First-principles data

Crystal & Space group & Case & Theory & Remark & Result \\
\hline
Mg-Ti-Ag compound Mg2Ti3Ag & P4/mmm & - & DFT (PBEsol) & doubtful: it relaxed to a cell whose proportions differ from the given one's by over 8% & in-plane ρ0 × λ (⊥ c) 13.43 10⁻¹⁶ Ω m²; (ρλ)_c 27.94 10⁻¹⁶ Ω m² \\
ordered Mo0.5W0.5F5 & P-1 & - & DFT-LDA & - & ΔEf -2.76 eV per atom \\
Mg-Ni-In compound MgNiIn & I4mm & keeping the MgPtIn lattice & r2SCAN meta-GGA & - & mean nearest-neighbor separation 2.784 Å; mean Ni-site bond distance (CN = 14) 3.042 Å \\
ordered In0.25Ga0.25Al0.5P & P-42m & - & DFT (PBEsol) & - & static εr 11.9 \\
TaO2At & Cmcm & - & rVV10 & - & ΔEf -2.26 eV per atom \\
Pb6SSe3Te2 & C2/m & - & PET-OMAD-S (machine-learned potential) & - & ΔEf -0.46 eV per atom \\
CaMo2O4 & I41/amd & - & AM05 & - & calculated E_gap 0.00 eV \\
strontium scandium oxide (Sr3Sc2O6) & I4/mmm & ε_biax = +2.4% in the (001) plane, all other strains zero & r2SCAN meta-GGA & - & mean in-plane stress σ∥ (positive = tensile) 6.078 GPa \\
MgHf3C & Pm-3m & - & DFT (PBEsol) & - & V/N 18.1 Å³ per atom \\
CaClBr & P21/m & - & DFT (PBEsol) & - & relative permittivity εr (electronic contribution, averaged over directions) 3.326; static refractive index n(0) averaged over directions 1.824 \\
beryllium zinc selenide (BeZn3Se4) & Pm & biaxially strained by +1.6% in the (010) plane & DFT (PBEsol) & without LO-TO splitting & ω_max(Γ) 460 1/cm \\
GeTa2C2Sn & I-4m2 & - & DFT-LDA & - & wavenumber of the lowest-lying optical phonon at the Brillouin zone centre (negative if imaginary) -66.07 1/cm \\
In6AlN7 & I-4m2 & - & PET-MAD-S 1.6 (machine-learned potential) & - & stiffness matrix element C44 89.70 GPa; νH 0.316; calculated Vickers hardness (empirical relation) 9.307 GPa; polycrystalline longitudinal sound velocity 5.913 km/s; polycrystalline shear wave velocity 3.067 km/s; Debye temperature (elastic) 416.9 K \\
ordered NiSn1.25Ge0.75 & P-43m & ε_[001] = +2.4%, uniaxial & r2SCAN meta-GGA & - & wavenumber of the lowest-lying optical phonon at the Brillouin zone centre (negative if imaginary) 56.51 1/cm \\
LaAuAl3 & I4mm & - & DFT (PBEsol) & - & V/N 20.4 Å³ per atom \\
chalcopyrite AgAlTe2 & - & ε_[110] = +0.8%, uniaxial & r²SCAN+SOC & - & elastic strain energy 0.285 meV/atom; stress along the uniaxial loading direction (positive for tension) 0.372 GPa \\
palladium silicide (Pd3Si2) & R-3m & biaxially strained by -2.4% in the (0001) plane & HSE06 hybrid DFT & - & V/N 13.9 Å³ per atom \\
tetragonal zircon BiVO4 & I41/amd & +1.6% biaxial strain in the (001) plane, other dimensions held & DFT (PBEsol) & - & elastic strain energy 5.124 meV/atom; mean in-plane stress σ∥ (positive = tensile) 3.411 GPa \\
ordered Sn0.5Ge0.5O2 & I41md & - & DFT-LDA & - & ΔEf -1.89 eV per atom \\
LaScS2 & R-3m & - & PBEsol+SOC & - & density of states N(E) averaged over approximately EF ± 0.2 eV 0.519 states/eV per atom; avg. Fermi velocity vF 5.699 10⁵ m/s \\
LuCuOS & Cmme & - & AM05 & - & calculated smallest valence-to-conduction band gap at the same k-point 1.051 eV \\
ordered Cs0.5Rb0.5CdP & P4mm & biaxially strained by -0.8% in the (001) plane & DFT (PBEsol) & - & wavenumber of the lowest-lying optical phonon at the Brillouin zone centre (negative if imaginary) 61.84 1/cm \\
ordered Ti0.5Zr0.5NbSi & I4mm & - & MACE-MPA-0 (machine-learned potential) & without LO-TO splitting & ω_max(Γ) 330 1/cm \\
ordered In0.8Ga0.2Sb & Imm2 & biaxially strained by +1.2% in the (001) plane & DFT (PBEsol) & without LO-TO splitting & ω_max(Γ) 197 1/cm \\
Cu2ZnSiSSe3 & Cm & - & WC & - & V/N 20.0 Å³ per atom \\
Pt-In compound Pt5In & P-62m & - & PET-OMat-S (machine-learned potential) & - & V/N 16.4 Å³ per atom \\
Y-Ir-Pd-Al compound Y3IrPd2Al3 & P-62m & - & PET-OMat-S (machine-learned potential) & - & ΔEf -0.91 eV per atom \\
ordered Ba0.5Sr0.5Ga2O4 & P-31m & - & DFT (PBEsol) & - & relative permittivity εr (electronic contribution, averaged over directions) 3.552; static refractive index n(0) averaged over directions 1.885; optical anisotropy Δn (ne − no) -0.070 \\
lithium tin iodide (Li2SnI6) & R-3 & - & HSE06+D3 & - & wavenumber of the lowest-lying optical phonon at the Brillouin zone centre (negative if imaginary) 46.15 1/cm \\
Y-Sc-Al compound YSc5Al4 & P4/mmm & - & PBEsol+SOC & doubtful: the average over energy may be far from the value at the Fermi level itself, and can even change the other way & density of states N(E) averaged over approximately EF ± 0.2 eV 0.740 states/eV per atom \\
Cu-Pt compound Cu4Pt & C2/m & - & DFT (PBEsol) & doubtful: it relaxed to a cell whose proportions differ from the given one's by over 8% & ΔEf -0.09 eV per atom \\
In2SSe2 & Imm2 & - & r2SCAN meta-GGA & - & GH 13.20 GPa; Hill Young's modulus EH 33.43 GPa; νH 0.266; polycrystalline longitudinal sound velocity 2.936 km/s; polycrystalline shear wave velocity 1.657 km/s \\